DFT results

Within HSE06 hybrid DFT, Mg on Si's site next to P on Si's site in 4H-SiC (P63mc) (4H polytype, charge +1, spin 1, on the quasi-cubic site of Si and the quasi-cubic site of Si, about C1 symmetry, nucleus: Mg with 4 C at 2.08 to 2.15 Å, part of the defect, 2.15 Å from the atom with the most spin) is found to have a CQ(²⁵Mg) of -14.0 MHz, a η of 0.25, a Voronoi atomic spin population ρ of 0.103 electrons, a s-projected spin magnetization within the atom's PAW sphere of -0.006 electrons, a spin-up minus spin-down p occupation in the atom's PAW sphere of 0.036 electrons and a d-orbital spin population in the atom's PAW sphere of 0.013 electrons.

Within r2SCAN meta-GGA, migration of the magnesium interstitial in diniobium nitride (P-31m, no. 162) (remark: not checked against measurements) is found to have an in-plane migration barrier, (001) plane of 1.46 eV, a barrier to long-range 3D migration of 1.54 eV and a formation energy of the highest transition state for Mg migration, referenced to bulk Mg of 8.05 eV.

A vacancy of S in zinc-blende ZnS (F-43m) (charge -2, atom: S with 4 Zn at 2.32 to 2.73 Å, 3.6 Å from the defect) was studied in r2SCAN ΔSCF (remark: such values missed their lab check, which had only other elements), where its S 2p XPS chemical shift relative to the defect-free host equals -0.96 eV, its S 2p BE shift due to initial-state effects, relative to the perfect lattice equals -0.87 eV and its final-state contribution to the S 2p core-level shift relative to the perfect crystal equals -0.09 eV.

Within HSE06 + one-dimensional multiphonon theory, a nearest-neighbor In_Ga–Nᵢ pair in wurtzite gallium nitride (total magnetic moment 1 μB for q = 0 and 0 μB for q = -1) (remark: the pair isn't bound at some charges; other routes probably dominate; such values missed their lab check badly, and real capture can be far faster) is found to have a direct multiphonon hole capture cross-section at room temperature, charge state -1 of 4.5e-24 cm², a direct multiphonon hole capture cross-section at 450 K, charge state -1 of 4.4e-23 cm², a nonradiative hole capture coefficient at room temperature, direct multiphonon emission, for a centre initially in charge state -1 of 4.6e-17 cm³/s and an Ea of the hole-capture cross-section σp(T) around 300 K (initial charge state q = -1) of 0.12 eV.

Within HSE06 on r2SCAN geometries, an O atom (bonded to 3 In; 2.64 Å from the defect) at interstitial H (charge +1; as a hydroxyl; nearest metals In at 2.4 Å, In at 2.6 Å, In at 2.7 Å, Ga at 2.8 Å and Ga at 2.8 Å) in amorphous In-Ga-Zn oxide (In:Ga:Zn = 4:1:1) (remark: such values missed their lab check; a learned potential made the glass; includes a lasting rearrangement of the glass) is found to have a ¹⁷O C_Q of 5.29 MHz.

Within rev-vdW-DF2//r2SCAN+rVV10, the reaction O-H* + SnBr4 → O-SnBr3* + HBr (first ligand exchange) on hydroxylated wurtzite ZnO(0001) surface with a bridging OH density of 5.6 nm⁻² (1.08 nm² slab cell) (remark: r2SCAN+rVV10 missed its lab check on barriers; a higher saddle may lie on the way; the path ends above the lowest product, and the step's own rise may be far lower; the polar slab has an unscreened field; the saddle covers only a later part of the step; the saddle may be that of another motion) is found to have an overall activation energy, largest rise from any state to a later one, with desorption included of 2.41 eV.

initially clean Pd(111) after adsorption of 15.3 Br atoms per nm² (lateral cell area of 0.79 nm²) was studied in rev-vdW-DF2//r2SCAN+rVV10 (remark: a rebuilt layer, which a real surface needn't reach; its electronic state is in doubt; r2SCAN+rVV10 missed its lab check on level shifts; r2SCAN+rVV10's magnetism here may be an artefact), where its φ equals 5.60 eV and its work function shift with respect to the unmodified surface equals 0.10 eV.

the reaction NiCl2(g) + H2O(g) → Ni(s) + 1/2 O2(g) + 2 HCl(g) was studied in optB88-vdW//rev-vdW-DF2 (remark: this method missed its lab check, putting depositions too far uphill), where its electronic energy of reaction equals 1.11 eV, its reaction free energy at 200 °C with each gas at 1 bar equals 0.82 eV, its reaction free energy at 300 °C with each gas at 1 bar equals 0.79 eV and its reaction free energy at 400 °C with each gas at 1 bar equals 0.76 eV.